monoclinic hafnium oxide, vanadium replacing hafnium, charge 0, spin 1/2, about C1 symmetry, nucleus: Hf with 7 O at 2.03 to 2.26 Å, 3.19 Å from the atom with the most spin by DD-PBE0 on HSE06 geometries (remark: hardly checked against measurements for such a metal; the isotropic part lacks core polarization) => ¹⁷⁷Hf Fermi contact hyperfine interaction 8.99 MHz, dipolar ¹⁷⁷Hf hyperfine coupling constant T (A∥ = a_iso + 2T) 0.41 MHz
hafnon (hafnium silicate), B(Si)–P(Si) center, charge +1, spin 1/2, about Cs symmetry, nucleus: Hf with 8 O at 2.07 to 2.34 Å, 3.91 Å from the atom with the most spin by DD-PBE0 on HSE06 geometries (remark: the isotropic part lacks core polarization) => ¹⁷⁷Hf Fermi contact hyperfine interaction -2.71 MHz, dipolar ¹⁷⁷Hf hyperfine coupling constant T (A∥ = a_iso + 2T) 0.23 MHz
ordered Hf0.5Zr0.5O2 [Pc], W(Hf)–Vac(O) center, polar orthorhombic phase, Hf and Zr in alternate (001) planes, charge 0, spin 1, on the O site with 2 Hf and 2 Zr at a mean 2.19 Å, about C1 symmetry, nucleus: Hf with 6 O at 2.01 to 2.22 Å, 3.52 Å from the atom with the most spin by HSE06 (remark: hardly checked against measurements for such a metal; the isotropic part lacks core polarization) => ¹⁷⁷Hf Fermi contact hyperfine interaction -8.36 MHz, dipolar ¹⁷⁷Hf hyperfine coupling constant T (A∥ = a_iso + 2T) -0.64 MHz